clean Mo(110), reaction toluidine → C7H8N* + H* (by N-H scission; toluidine = p-toluidine), 1.12 nm² periodic slab model by rev-vdW-DF2//r2SCAN+rVV10 (remark: r2SCAN+rVV10 missed its lab check on barriers) => activation barrier relative to the adsorbed state 0.87 eV, transition-state energy relative to the separated reactants -2.36 eV
ruthenium aluminide (Pm-3m, #221), Sn diffusion via vacancies, substitutional on the Ru site, paired with V_Ru by PBEsol on r2SCAN geometries (remark: not checked against measurements; an upper bound; activation energies built on it missed their lab check) => migration energy for three-dimensional diffusion 2.54 eV, highest saddle-point energy for solute jumps, relative to the most stable solute–vacancy pair 2.29 eV
wurtzite CoO(0001) with 5.7 bridging OH per nm² (a model of cobalt's native oxide), reaction Ru(EtCp)2 → C14H17Ru* + H* (by C-H scission, and then H2O leaves to the gas; Ru(EtCp)2 = bis(ethylcyclopentadienyl)ruthenium) at a full inhibitor layer of acetylacetone (enol) (bound by Hacac + OH* → C5H7O2* + H2O; 2.8 per nm²), less one molecule per cell,, 1.40 nm² cell by HSE06-D3(BJ)//r2SCAN+rVV10 (remark: not checked against measurements; an unconfirmed saddle) => transition-state energy relative to the separated reactants 0.44 eV, activation barrier relative to the adsorbed state 1.32 eV, ΔETS, inhibited minus uninhibited surface, each at its best site 0.30 eV
isolated neutral Nb–Bi atom pair, lowest-lying state found, unrestricted orbitals by scalar-relativistic ωB97M-V (remark: unlike r2SCAN's) => net number of unpaired spins at a separation of 1.3 Å 0.00, net number of unpaired spins at a separation of 1.5 Å 2
Hacac on Rh(211), Hacac: acetylacetone (enol) by rev-vdW-DF2 => minimum bond length from adsorbed-species carbon to surface rhodium 2.15 Å, minimum bond length from adsorbed-species oxygen to surface rhodium 2.10 Å, longest C–C bond in the adsorbed species 1.50 Å, longest C-O bond length in the adsorbate 1.35 Å
BaPd2Sb2 (I4/mmm, #139), r2SCAN-relaxed structure by LAK + Boltzmann transport with a constant mean free path (remark: the same calculation in r2SCAN missed its lab check; without dispersion, so weakly bound layers or chains may lie too far apart) => Hall carrier density at 295 K from the absolute value of the average Hall coefficient 14.8 ×10²² cm⁻³, Hall mobility at 295 K normalized to a 1 nm mean free path 0.266 cm²/Vs
clean Cu(111), reaction [C6H5S]* + Hf(NMe2)4 → NMe2* + [C6H5S]Hf(NMe2)3 (Hf(NMe2)4 = tetrakis(dimethylamido)hafnium) at a full inhibitor layer of benzenethiol (bound by PhSH → C6H5S* + ½ H2; 5.4 per nm²), less one molecule per cell,, 1.48 nm² slab cell, gas phase at 10 Pa by transition-state theory on r2SCAN+rVV10 (remark: not checked against measurements; a higher saddle may lie on the way; an inhibitor lifts off the surface, over an unknown barrier; from a constrained structure, not a true saddle; with estimated vibrations) => kB T² d ln k/dT for the reaction from the adsorbed state at 250 °C 2.43 eV, log10 of the prefactor of the reaction from the adsorbed state in s⁻¹ at 250 °C 9.9, log10 of the first-order rate constant for reaction of the adsorbed species, in s⁻¹, at 250 °C -13.5, log10 of the reverse rate constant in s⁻¹ at 250 °C 7.9, log10 of the reactive sticking coefficient at 250 °C -27.3
the aqueous cleavage of the Si-N bond of Si(NH2)3-NHSiH3 (a cluster model of silicon nitride) by HF, 3 further explicit waters, etchant at 1 mol/L, associative path by PBE0-D3(BJ)/SMD//B3LYP-D4 (remark: this method missed its lab check) => G_rel of the reactant complex (RC) at 25 °C, with the infinitely separated reactants set to zero -4.4 kJ/mol, G(TS1) − G(separated reactants) for Si–F formation at 25 °C 12.6 kJ/mol, G(first intermediate, adduct) − G(separated reactants) at 25 °C -48.7 kJ/mol, G_rel of intermediate 2 (adduct, 25 °C, reference: reactants at infinite separation) 5.0 kJ/mol, G(TS3, H transfer) − G(isolated reactants) at 25 °C 8.0 kJ/mol, G(INT3, adduct) − G(separated reactants) at 25 °C -8.8 kJ/mol
monoclinic P21/c ZrO2 with 6.25% cation-site Ga doping and 1.56% of O sites vacant for charge compensation, in-plane cell vectors of the polar phase's (001) plane scaled by -3% biaxial strain, own orientation of lowest energy, one special quasi-random Zr30Ga2O63 cell by r2SCAN+rVV10 (remark: not checked against measurements) => pseudocubic short-axis length 4.899 Å, median of the three pseudocubic lattice parameters 5.103 Å, pseudocubic long-axis length 5.417 Å
amorphous SiO2 with 4.1 OH/nm², reaction O-H* + Ru(EtCp)(dmpd) → O-Ru(EtCp)* + Hdmpd (Ru(EtCp)(dmpd) = (2,4-dimethylpentadienyl)(ethylcyclopentadienyl)ruthenium) at a full inhibitor layer of trimethoxy(propyl)silane (bound by Si(nPr)(OMe)3 + H* → SiC5H13O2* + CH4O; 2.8 per nm²), less one molecule per cell,, 1.45 nm² slab cell, gas phase at 10 Pa by transition-state theory on ωB97M-V//r2SCAN+rVV10 (remark: not checked against measurements; one patch of a glass that a learned potential made; the slab has a lower form; with estimated vibrations) => kB T² d ln k/dT for the reaction from the adsorbed state at 250 °C 1.12 eV, log10 of the first-order rate constant for reaction of the adsorbed species, in s⁻¹, at 250 °C 1.8, log10 of the reverse rate constant in s⁻¹ at 250 °C 10.8, Ea for desorption of the gaseous product (Arrhenius, 250 °C) 1.14 eV, log10 of the rate coefficient for desorption of the gaseous product in s⁻¹ at 250 °C 8.7, log10 of the reactive sticking coefficient at 250 °C -10.0
Ni at the Cu(111)/TiN(111) coincidence interface with N-terminated TiN, 1 solute per 0.66 nm², 4:3 surface unit cell match, twist angle 30°, TiN strain -2.4% and -2.4% by DFT (r2SCAN) (remark: not checked against measurements; an idealized interface, with no sites tried inside the TiN) => free-surface segregation energy of a solute from a substitutional site in bulk Cu to the TiN fracture surface (negative if bound) -0.26 eV
copper dialuminide (I4/mcm, #140), suspended (110)-oriented film, 0.99 nm in thickness,, ordered fluorine adsorption at 4.9 atoms/nm² on the upper face of a slab of 9 atomic planes, each side ending in Al initially 1.35 Å from the Al plane beneath by PBEsol on rescaled r2SCAN geometries => DOS(EF) normalised by the number of atoms in the conductor 0.359 states/(eV atom)
disilicon dinitride oxide (Cmc2_1, #36), La dopant on a Si site by r2SCAN with HSE06 band edges (remark: less sure for a partly filled d or f shell; an unsure finite-size correction; a charge may not be stable; the host's gap may be too narrow; this method missed its lab check) => (-3/-2) triple acceptor level above the valence band 6.23 eV, (-3/-2) triple acceptor level below the conduction band 0.39 eV
gaseous ZrH3(SH)⁺, doublet, rearranged, cation of: trihydrido(sulfanyl)zirconium by ωB97X-D3(BJ) => minimum Zr-H distance 1.798 Å, zirconium–sulfur distance 2.336 Å
Si(111):Br with one Br per top Si, etch step (*Si)2SiBr2 → the surface without it + SiBr2(g) (SiBr2 leaving; once the site has reacted with 1 HBr), in-plane supercell area: 1.15 nm2 by RPBE//r2SCAN+rVV10 (remark: r2SCAN+rVV10 missed its lab check on barriers; includes the strain of a crowded layer; other bonds change too) => ΔE‡ 0.43 eV, ETS − E_products(ads) 1.49 eV, overall activation barrier including product desorption (maximum energy increase from any state to a subsequent one) 0.43 eV
clean Ru(0001), full inhibitor layer of butanal (bound by butanal → C4H7O* + ½ H2), lateral cell area 1.57 nm², 3.8 molecules per square nanometre by optB88-vdW//r2SCAN+rVV10 (remark: r2SCAN+rVV10 missed its lab check on layers' densities and losses) => reaction energy per molecule, averaged over the layer -1.17 eV, energy change on re-adsorption of the most loosely bound inhibitor molecule -0.97 eV
clean TiN(100) with adsorbed NO, adsorbed without dissociation, 0.86/nm² by vdW-DF2 => min. d(N–Ti), adsorbate N to surface Ti 1.86 Å
free-standing (011) slab of polar orthorhombic (Pca21) HfO2 with 6 cation layers, bare slab, polar direction along c by one-shot HSE06 on r2SCAN+rVV10 orbitals and geometries (remark: not checked against measurements; includes the effect of the field from its faces' net charge; it may have no barrier to the lower form; only metastable) => surface excess energy per unit area relative to the parent crystal, averaged over both sides 1.802 J m⁻², energy above the bulk monoclinic (P21/c) polymorph 768.1 meV per cation
diamond-cubic Ge (Fd-3m), N on Ge's site, net spin 1 μB at charge 0 and 0 μB at charge -1, in a metastable form at charge 0 by r2SCAN + one-dimensional multiphonon theory with HSE06 coupling (remark: such values missed their lab check badly, and real capture can be far faster) => σp(T = 300 K) for direct multiphonon capture of a hole at a defect of charge -1 4.1e-14 cm²
dissociation of an isolated BiCl2 molecule into BiCl and Cl⁻ upon capture of a free electron by r2SCAN-D4//ωB97X-D3(BJ) (remark: not checked against measurements) => thermodynamic threshold energy at 0 K -0.76 eV
gaseous TaClBr3, name: tribromochlorotantalum by ωB97M-V without VV10//ωB97X-D3(BJ) (remark: not checked against measurements) => orientationally averaged static electronic polarizability 18.4 Å³
ZrGa2 (Cmmm), r2SCAN structure, axes a < c < b by LAK => ρλ along the a axis at constant λ 14.4 ×10⁻¹⁶ Ω m², resistivity–mean free path product for transport along b, constant-λ approximation 17.9 ×10⁻¹⁶ Ω m², c-axis ρ₀λ figure of merit in the constant-mean-free-path approximation 26.0 ×10⁻¹⁶ Ω m², resistivity × mean free path (constant MFP, based on direction-averaged conductivity) 18.3 ×10⁻¹⁶ Ω m²
gaseous La(OH)2⁺, singlet, cation of: dihydroxolanthanum by ωB97X-D3(BJ) => distance from central La to ligand O 2.089 Å, angle O-La-O 112 °
gaseous BeF, name: beryllium monofluoride by ωB97X-D3(BJ) => ZPVE 0.076 eV, harmonic vibrational frequency 1222 cm^-1
ZrNi4P2 (P4_2/mnm, #136), r2SCAN-relaxed structure by HSE06 + Boltzmann transport with a constant relaxation time (remark: the same calculation in r2SCAN missed its lab check on Hall coefficients for a constant mean free path) => normal Hall coefficient at 295 K (low field along a, negative for n-type conduction) 1.36 ×10⁻¹⁰ m³/C, 295 K low-field ordinary Hall coefficient (B along c, electrons negative, holes positive) 2.65 ×10⁻¹⁰ m³/C, orientationally averaged weak-field ordinary Hall coefficient at 295 K 1.79 ×10⁻¹⁰ m³/C
formation of PtH2Cl2(CO) from PtCl2(CO) and H2 by gas-phase oxidative addition by ωB97M-V//ωB97X-D3(BJ) (remark: this method missed its lab check on transition metals' reaction enthalpies; a species has a lower, rearranged form) => reaction enthalpy ΔHr (298 K) -18.5 kJ/mol, Gibbs free energy of reaction at 100 °C and 1 bar 20.4 kJ/mol, Gibbs free energy of reaction at 200 °C and 1 bar 31.0 kJ/mol, Gibbs free energy of reaction at 300 °C and 1 bar 41.6 kJ/mol, Gibbs free energy of reaction at 400 °C and 1 bar 52.2 kJ/mol
reaction TiCpCl3* + SiH3* → TiCpCl2* + SiH3Cl* on Si-terminated C54-TiSi2(111) by harmonic transition-state theory on r2SCAN+rVV10//rev-vdW-DF2 (remark: the same calculation in rev-vdW-DF2 missed its lab check on barriers; a pose with a barely broken bond is lower; only an estimate, as no saddle converged) => log10(k_rev/s⁻¹) at 300 °C, per site at unit coverages 8.2
4H-SiC (space group P6₃mc) in which B replaces 2.78% of the C atoms (1.3×10²¹ cm⁻³), r2SCAN cell dimensions of the dopant-free crystal, periodic neutral dopants, k site 4-fold coordinated by Si, local point group 3m, spin-orbit effects excluded by HSE06 on r2SCAN geometries (remark: not checked against measurements; another form is close in energy, and other methods may prefer it; its carriers are neither clearly free nor bound; the valence band edge is ill-defined) => calculated minority-spin in-gap impurity band centroid above the valence band edge 0.56 eV, calculated minority-spin in-gap impurity band minimum (energy above the VBM) 0.50 eV, calculated top of the minority-spin in-gap impurity band relative to the VBM 0.74 eV, electron filling of the in-gap impurity band (minority spin) 25 %, projection of the spin-down (minority) in-gap impurity band onto the B atom 21 %, weight on the first coordination shell of B of the minority-spin impurity band (IB) within the bandgap 21 %
amorphous In-Ga-Zn-O (In:Ga:Zn = 1:1:2), O atom (bonded to 1 In, 1 Ga and 1 Zn; to 1 In, 1 Ga and 2 Zn without the defect; 1.77 Å from the defect) at interstitial H (charge +1; as a hydroxyl; nearest metals Ga at 2.4 Å, Zn at 2.5 Å, Zn at 2.6 Å, Zn at 2.8 Å and Ga at 2.9 Å) by DFT (r2SCAN) (remark: such values missed their lab check; a learned potential made the glass) => nuclear quadrupole coupling constant C_Q of ¹⁷O 3.12 MHz, electric-field-gradient (EFG) asymmetry η 0.47
reaction cyclo[CH(SiH3)CHCHCHCH]* → (Cp)* + SiH3* on CsCl-type RuSi(110) by non-spin-polarized r2SCAN+rVV10//rev-vdW-DF2 (remark: the same calculation in rev-vdW-DF2 missed its lab check; these minima needn't be the lowest) => forward energy barrier measured from the nearest reactant-side minimum along the reaction path 1.040 eV, reverse activation barrier from the local minimum immediately after the transition state 0.254 eV
CuAu-I ordered In0.5Ga0.5As, arsenic–indium divacancy, chemically ordered alloy, most stable configuration at every charge state by hybrid DFT (HSE06) (remark: not checked against measurements) => P_min (q = +1, EF at VBM), lowest principal value of the elastic dipole tensor Pij (P > 0 for expansion) -3.0 eV, intermediate principal component of the defect elastic dipole in charge state +1, Fermi energy at the valence-band maximum, positive for a defect that expands the host -2.1 eV, elastic dipole tensor, max. principal value (q = +1, EF at VBM, > 0 for expansion) -0.1 eV
gaseous AlH2I, name: dihydridoiodoaluminium by B2GP-PLYP-D3(BJ)//ωB97X-D3(BJ) => IP_vert 9.82 eV, AIE 9.45 eV